PET-OMat-S (machine-learned potential) predicts that ordered Rb₀.₅Li₀.₅Se (No. 194) has a lowest optical phonon frequency at Γ (imaginary shown as negative) of -126.3 cm-1.

rev-vdW-DF2 predicts that ordered Si₀.₅Ge₀.₅C (No. 187) (remark: doubtful) has a lowest optical phonon frequency at Γ (imaginary shown as negative) of 46.40 cm-1.

PET-OMAD-S (machine-learned potential) predicts that TaMoN (R3m) has a lowest optical phonon frequency at Γ (imaginary shown as negative) of 134.9 cm-1.

DFT (PBEsol) gives In₂O₂Te (No. 139) a lowest optical phonon frequency at Γ (imaginary shown as negative) of -36.39 cm-1.

r²SCAN+rVV10 gives 2H-tungsten diselenide (-2.25% biaxial strain in the (0001) plane) a lowest optical phonon frequency at Γ (imaginary shown as negative) of 22.02 cm-1.

DFT (PBE) gives wurtzite aluminum antimonide (-2.4% biaxial strain in the (11-20) plane) a lowest optical phonon frequency at Γ (imaginary shown as negative) of 40.73 cm-1.

DFT (PBE) gives O₆PbSn₂Sr (No. 99) a lowest optical phonon frequency at Γ (imaginary shown as negative) of -78.37 cm-1, a ⟨ε∞⟩ of 5.198 and a mean long-wavelength refractive index of 2.280.

DFT-LDA predicts that AsGaInP (No. 160) (-1.5% biaxial strain in the (0001) plane) has a lowest optical phonon frequency at Γ (imaginary shown as negative) of 52.71 cm-1.

DFT (PBEsol) predicts that GaP (R-3m) (+0.75% biaxial strain in the (0001) plane) has a lowest optical phonon frequency at Γ (imaginary shown as negative) of 72.16 cm-1.

PBE+D3(BJ) gives BrClIn₂O₂ (No. 25) (+1.5% shear strain between [100] and [001]) a lowest optical phonon frequency at Γ (imaginary shown as negative) of 51.97 cm-1 and a ⟨ε∞⟩ of 3.947.

MACE-MPA-0 (machine-learned potential) gives CoCuNi₂ (No. 65) a lowest optical phonon frequency at Γ (imaginary shown as negative) of 117.4 cm-1.

DFT (PBE) gives AgAlSSe (No. 160) (-1.5% biaxial strain in the (0001) plane) a lowest optical phonon frequency at Γ (imaginary shown as negative) of 43.47 cm-1.

vdW-DF-C09 gives MgGeN₂ (magnesium germanium nitride) (No. 166) (+2% biaxial strain in the (0001) plane) a lowest optical phonon frequency at Γ (imaginary shown as negative) of 212.2 cm-1.

DFT (PBE) gives OsPAs (Pmn21) a lowest optical phonon frequency at Γ (imaginary shown as negative) of 135.7 cm-1.

DFT (PBEsol) predicts that Co2ZrSi2 (I4/mmm) (-0.75% uniaxial strain along [110]) has a lowest optical phonon frequency at Γ (imaginary shown as negative) of 173.6 cm-1.

DFT (PBEsol) gives L12 Ni₃Pd a lowest optical phonon frequency at Γ (imaginary shown as negative) of 170.5 cm-1.

r2SCAN meta-GGA predicts that Ga₂InP₃ (No. 119) (-3.6% uniaxial strain along [100]) has a lowest optical phonon frequency at Γ (imaginary shown as negative) of 74.96 cm-1, a ⟨ε∞⟩ of 9.480 and a mean long-wavelength refractive index of 3.079.

DFT (PBEsol) predicts that rhombohedral antimony (+4.5% shear strain between [0001] and [1-100]) has a lowest optical phonon frequency at Γ (imaginary shown as negative) of 73.67 cm-1.

DFT-LDA predicts that ordered Hf₀.₅Zr₀.₅ (No. 187) (+2% biaxial strain in the (0001) plane, other dimensions held) has a lowest optical phonon frequency at Γ (imaginary shown as negative) of 76.96 cm-1.

DFT (PBEsol) gives AlBN₂ (No. 160) (+2% biaxial strain in the (0001) plane, other dimensions held) a lowest optical phonon frequency at Γ (imaginary shown as negative) of 300.2 cm-1.

DFT (PBE) predicts that In2NAs (P3m1) has a lowest optical phonon frequency at Γ (imaginary shown as negative) of 32.00 cm-1.

DFT-LDA predicts that Cd₂HgMgTe₄ (No. 6) has a lowest optical phonon frequency at Γ (imaginary shown as negative) of 22.03 cm-1.

optB88-vdW predicts that AsLi₂NPb (No. 123) (+1% biaxial strain in the (001) plane) has a lowest optical phonon frequency at Γ (imaginary shown as negative) of -40.19 cm-1.

SevenNet-l3i5 (machine-learned potential) predicts that ordered AlSb₀.₂₅As₀.₇₅ (No. 38) has a lowest optical phonon frequency at Γ (imaginary shown as negative) of 64.90 cm-1.